First-principles data

Compound & Space group & Case & Theory & Result \\
\hline
hexagonal perovskite Ba$_{5}$Nb$_{4}$O$_{15}$ & - & - & r²SCAN+rVV10 & bulk modulus B$_{0}$ 128 GPa \\
Ta$_{2}$CrB$_{6}$ & P6/mmm, No. 191 & - & r2SCAN meta-GGA & ratio of the second-largest to the largest principal plasma energy 1; α$_{sol}$ (flat surface) 35 %; daylight transmittance at a film thickness of 10 nm 22 %; quasi-static Q$_{LSPR}$ (−ε$_{1}$/ε$_{2}$) at 633 nm 0.33; reflectance at 633 nm 62 %; reflectance contrast between polarisations at 633 nm 4 points \\
Al$_{5}$Si & Cmmm, No. 65 & - & r2SCAN meta-GGA & r2SCAN square-wire resistivity ρ (w = 8 nm, T = 300 K, any SOC correction included) 12.7 μΩ cm; Drude relaxation time at 300 K (r2SCAN, with any spin-orbit correction) 8.2 fs; r2SCAN Ziman electron-phonon resistivity at 77 K, SOC-corrected where applicable 0.56 μΩ cm; unscreened free-carrier plasma energy (r2SCAN meta-GGA, any SOC correction included) 11.10 eV; phonon-limited (1/ρ)(dρ/dT) at T = 300 K 0.385 % per K; resistivity anisotropy ρ$_{max}$/ρ$_{min}$ (r2SCAN, with any spin-orbit correction) 1.08 \\
Au$_{3}$Cd & Pm-3m, No. 221 & - & r²SCAN, with independent particles & film k at 193 nm 1.33; index of refraction of the film at 193 nm 1.54; absorber thickness for OD = 3 at λ = 193 nm 81 nm \\
Ca$_{2}$La$_{2}$MgTi$_{3}$O$_{12}$ & P1, No. 1 & - & DD-r²SCANH with spin-orbit coupling & computed bandgap 4.27 eV \\
Hf2Mn3Ir & P63/mmc & - & r2SCAN meta-GGA & crystal density 12.42 g/cm^3; formation energy ΔE$_{cp}$ relative to the most competing phases 23 meV atom⁻¹; crystal binding energy relative to isolated atoms 5.39 eV/atom; DOS(E$_{F}$) 0.68 per eV per atom \\
Sc$_{2}$Ir$_{3}$Al(100) surface & Cmmm, No. 65 & - & r2SCAN meta-GGA & workfunction 4.44 eV \\
La$_{5}$Si$_{3}$O(102) surface & I4/mcm, No. 140 & - & r2SCAN meta-GGA & γ$_{surf}$ 0.89 J/m^2 \\
Ca$_{3}$Al$_{2}$O$_{6}$ & R-3c, No. 167 & - & r2SCAN meta-GGA & net magnetic moment μ 0.00 μ_B/atom \\
K2InSb & Pbcm & - & r2SCAN meta-GGA & volume per atom 35.8 A^3/atom \\
Sn$_{2}$WO$_{5}$ & P2$_{1}$/c, No. 14 & - & a photodiode's simulation (drift-diffusion, with HSE06's gap and AMSET on r²SCAN's bands) & photodetector bandwidth 0.24 GHz; η × f$_{3dB}$ 0.24 GHz; saturation photocurrent density 29.7 A/cm²; quantum efficiency at a wavelength of 248 nm 100 % \\
CdAlBiTe & Pmn2$_{1}$, No. 31 & temperature: 300 & Boltzmann equation in the hybrid HSE06 & orientation-averaged phonon thermal conductivity at 300 K calculated with the HSE06 hybrid functional 5.13 W m⁻¹ K⁻¹; lowest directional lattice thermal conductivity at 300 K from the Boltzmann transport equation with HSE06 4.48 W m⁻¹ K⁻¹; ratio of κ$_{L}$ along the most conductive direction to that along the least conductive at 300 K (Boltzmann transport, HSE06) 1.33; HSE06-BTE average phonon linewidth normalized by frequency at 300 K 1.10 %; off-diagonal share of the lattice thermal conductivity at 300 K in an HSE06 BTE calculation 0.69 % \\